DFT results

Task: estimate the r²SCAN result for Hf3Mn3Ge2Si in P-62m, hexagonal.
Answer: incompressibility 136 GPa

Task: estimate the r²SCAN result for Ti3VGa2C2 in P3m1, trigonal.
Answer: incompressibility 158 GPa

Task: estimate the r2SCAN+rVV10 result for Ba4N2HCl in R-3m.
Answer: incompressibility 41 GPa

Q: What does r2SCAN+rVV10 give for TiGeSe4 in Cmc21?
A: The incompressibility is 33 GPa.

Q: What does r²SCAN give for Zr2PdZn16 in R3m, rhombohedral?
A: The incompressibility is 116 GPa.

Task: estimate the r2SCAN+rVV10 result for C16H14Cu2I2S2 in P-1, triclinic.
Answer: incompressibility 13 GPa

Task: estimate the r²SCAN result for Sc4CoRh2Ga in R-3m, rhombohedral.
Answer: incompressibility 118 GPa

Q: What does r2SCAN+rVV10 give for NaCaHgSb in F-43m?
A: The incompressibility is 36 GPa.

Task: estimate the r2SCAN+rVV10 result for Cs2LiInCl6 in R-3m.
Answer: incompressibility 24 GPa

Q: What does r²SCAN give for Ti2WIn in P4/mmm, tetragonal?
A: The incompressibility is 145 GPa.

Q: What does r2SCAN+rVV10 give for FeTaTe2 in Cm, monoclinic?
A: The incompressibility is 46 GPa.

Task: estimate the r²SCAN result for La8Ge5Bi in I-4, tetragonal.
Answer: incompressibility 52 GPa